Formula & Symmetry & System & Theory & Result & measured \\
\hline
Sr2MoO4 & I4/mmm, tetragonal & under 6 GPa & DFT-PBE & average DOS within approximately ±0.2 eV of the Fermi level 0.353 states/eV per atom & - \\
FeCo2Ni & C2/m, monoclinic & uniaxially strained by +3% along [010], zero transverse strain & DFT-PBE & net magnetic moment μ 1.68 μ_B/atom & - \\
WMo3Te8 & Pmm2 & -2% biaxial strain in the (010) plane & r2SCAN+rVV10 & E_strain 10.56 meV/atom; mean in-plane stress σ_∥ (positive = tensile) -3.342 GPa & - \\
MnPtSn & P42/mmc & - & DFT (r2SCAN) & net magnetic moment μ 1.48 μ_B/atom & MnPtSn (C1b, F-43m): saturation moment per atom = 1.14 μB \\